* a regular Ge-Ge bond with added H near the interface of nitrided GeO2 on Ge(001), 1.1 Å into the Ge from interface 2: HISS (remark: one site in one model; the passivant doesn't stay bonded at the defect; the defect moves or rebonds away from this site; its depth differs with its charge; the same calculation in HSE06 missed its lab check) energy of the +1/-1 charge transition level above the valence-band maximum of germanium 0.67 eV